First-principles data

r2SCAN-D4/SMD//B3LYP-D4 predicts that the aqueous reaction H3PO4 + Ge(OH)3(SGeH3) → P(O)(OH)2(OGe(OH)3) + SH(GeH3) (undissociated molecules at 1 mol/L in pure water, no explicit solvent) (remark: checked against only a few measurements) has a ΔG_rxn at 25 °C of 9.9 kJ/mol.

B2GP-PLYP-D3(BJ)//ωB97X-D3(BJ) gives the gas-phase dissociation Ru(CO)4(PMe3) → Ru(CO)3(PMe3) + CO (remark: not checked against measurements) a bond dissociation energy (BDE) at 0 K of 1.59 eV.

optB88-vdW//rev-vdW-DF2 predicts that the reaction BHBr* → BBr* + H* on Mo(321) (remark: not checked against measurements) has a reaction energy relative to isolated adsorbed species, without coadsorbate interactions of -0.69 eV.

DD-PBE0 on HSE06 geometries gives interstitial N in alpha-quartz SiO2 (P3221) (charge -2, spin 1/2, about C1 symmetry, nucleus: Si with 4 O at 1.68 to 1.74 Å and 1 N at 1.76 Å, 1.76 Å from the atom with the most spin) (remark: this charge is never the stable one; the isotropic part lacks core polarization) an isotropic part of the ²⁹Si hyperfine tensor of 40.7 MHz and a silicon-29 dipolar hyperfine coupling constant (A∥ − A_iso)/2 of -3.51 MHz.

r2SCAN+rVV10 predicts that the reaction SiHCl(g) → SiHCl* (addition to dangling bonds; the Si atom bridges the two sites) at two bonded surface atoms (bare Si and bare C) on otherwise hydrogen-covered 4H-SiC(11-20) (in-plane supercell area 1.07 nm²) has a zero-point vibrational energy (ZPVE) correction to the reaction energy of the product relative to the separated reactants of 0.14 eV.

HSE06 predicts that interstitial K in 2H-MoS2 (P63/mmc) (with the pure elements as reservoirs) (remark: a lower state may be missing; not checked against measurements) has a formation energy for EF in the middle of the band gap of 1.14 eV, a preferred defect charge q with the electron chemical potential at mid-gap of 1 e and an E_form at the VBM (q = +1) of 0.41 eV.

B3LYP-D4/C-PCM gives the second intermediate in the aqueous cleavage of the Si-O bond of Si(OH)3-OSi(OH)3 (a cluster model of SiO2) by water (helped by acetic acid) (3 further explicit waters, etchant at 1 mol/L, associative path; at this point: adduct) a distance between the central Si and the leaving O of 2.006 angstrom.

rev-vdW-DF2 gives pseudomorphic Pt/Ag(111) (remark: the same calculation in r2SCAN+rVV10 missed its lab check on wetting) a wetting energy per atom for monolayer 1 (relative to unstrained bulk metal, negative if wetting is favorable) of 0.29 eV, a per-atom energy of added monolayer 2 with the unstrained bulk metal as zero of 0.32 eV, a per-atom energy of added monolayer 3 with the unstrained bulk metal as zero of 0.01 eV, a Δγ = (EML/sub − E_sub − N E_bulk)/A of 0.64 J m⁻² and a first-monolayer subsurface energy relative to the surface overlayer, per atom (negative if burial is favoured) of -0.29 eV.

ωB97M-V//ωB97X-D3(BJ) gives the gas-phase dissociation SnH2(NCMe) → SnH2 + MeCN (NCMe: acetonitrile) (remark: not checked against measurements) a bond dissociation energy (BDE) at 0 K of 0.58 eV.

PBE0-D3(BJ)//ωB97X-D3(BJ) predicts that gaseous Mg(NH2)(NEt2) (name: amido(diethylamido)magnesium) (remark: not checked against measurements) has a vertical ionisation energy (VIE) of 7.18 eV, an adiabatic IP of 6.92 eV, an adiabatic EA of 0.26 eV and an anion VDE of 0.98 eV.

r2SCAN+rVV10 predicts that NH2 adsorbed on the clean Ru(0001) surface (not dissociated, surface concentration 0.99E14 cm-2) (remark: this method missed its lab check) has an adsorption energy (negative if bound) of -3.27 eV.

optB88-vdW//rev-vdW-DF2 predicts that the HN(CH3)2/TiSi(210) adsorption system (Si-terminated surface, crystal axes chosen so that b < c < a) (remark: the same calculation in rev-vdW-DF2 missed its lab check) has an adsorption energy E_ads (negative = bound) of -1.47 eV and a formation energy w.r.t. CH4(g) + NH3(g) + H2(g) of 0.41 eV.